Simulation summary

With CCSD(T)//ωB97X-D3(BJ), we obtain for dissociative electron ionisation of an isolated GeOBr2 molecule giving neutral GeOBr, Br⁺ and 2 outgoing electrons (remark: not checked against measurements) a 0 K thermochemical threshold energy of 14.44 eV. With B2GP-PLYP-D3(BJ)//ωB97X-D3(BJ), we obtain for the gas-phase dissociative electron attachment e⁻ + SiCpF → SiCp + F⁻ (remark: not checked against measurements) a 0 K thermochemical threshold energy of 2.93 eV. With PBE0-D3(BJ)//ωB97X-D3(BJ), we obtain for the gas-phase ion-pair formation e⁻ + SnMe3(NEt2) → SnMe3⁻ + NEt2⁺ (rearranged) + e⁻ (remark: not checked against measurements) a 0 K thermochemical threshold energy of 6.23 eV. With ωB97M-V//ωB97X-D3(BJ), we obtain for the gas-phase dissociative ionization e⁻ + SiMe3(NHSiMe3) → SiMe3⁺ + NHSiMe3 + 2 e⁻ (remark: not checked against measurements) a 0 K thermochemical threshold energy of 11.08 eV. With B2GP-PLYP-D3(BJ)//ωB97X-D3(BJ), we obtain for the gas-phase dissociative ionization e⁻ + Mo(CO)3(PMe3) → Mo(CO)3⁺ + PMe3 + 2 e⁻ (remark: not checked against measurements) a 0 K thermochemical threshold energy of 10.25 eV. With r²SCAN-D4//ωB97X-D3(BJ), we obtain for the fragmentation of gaseous HfCl3(NC4H8) into HfCl3 and NC4H8⁻ upon electron capture (ligand: pyrrolidino) (remark: not checked against measurements) a 0 K thermochemical threshold energy of 3.54 eV. With CCSD(T)//ωB97X-D3(BJ), we obtain for the gas-phase dissociative electron attachment e⁻ + CHCl2I → CHClI + Cl⁻ (remark: not checked against measurements) a 0 K thermochemical threshold energy of -0.42 eV. Calculations on the gas-phase dissociative ionization e⁻ + SnCl2(NH2) → SnCl(NH2)⁺ + Cl + 2 e⁻ with r²SCAN-D4//ωB97X-D3(BJ) (remark: not checked against measurements) yield a 0 K thermochemical threshold energy of 11.07 eV. With r²SCAN-D4//ωB97X-D3(BJ), we obtain for dissociative electron ionisation of an isolated GeOBr molecule into GeO⁺, atomic bromine and 2 outgoing electrons (remark: not checked against measurements) a 0 K thermochemical threshold energy of 12.10 eV. With B2GP-PLYP-D3(BJ)//ωB97X-D3(BJ), we obtain for the gas-phase ion-pair formation e⁻ + GeMeCl2 → GeCl2⁻ + CH3⁺ + e⁻ (remark: not checked against measurements) a 0 K thermochemical threshold energy of 9.59 eV. Calculations on the gas-phase dissociative electron attachment e⁻ + SiCl4(NHMe2) → SiCl4⁻ + HNMe2 with r²SCAN-D4//ωB97X-D3(BJ) (remark: not checked against measurements) yield a 0 K thermochemical threshold energy of -0.69 eV. With PBE0-D3(BJ)//ωB97X-D3(BJ), we obtain for the gas-phase dissociative ionization e⁻ + SnCl3(OEt) → SnCl2(OEt)⁺ + Cl + 2 e⁻ (remark: not checked against measurements) a 0 K thermochemical threshold energy of 11.72 eV.